We ran ωB97X-D3(BJ) on the gas-phase protolysis W(NH2)3Cl2 + NH3 → W(NH2)4Cl + HCl and found that its d(W–N) of the new bond in the first product is 1.95 Å, its Mayer bond order (MBO) of the newly formed W–N bond in the first product is 1.19, its partial atomic charge (Hirshfeld) on W in product 1 is 0.63 e, its length of the new hydrogen–chlorine bond in the second reaction product is 1.28 Å and its Mayer bond order of the second product's new hydrogen–chlorine bond is 0.99.